{"formula": "YSc2In3S6", "sg": "C2/m", "xc": "HSE06", "average volume per atom [A^3/atom]": 24}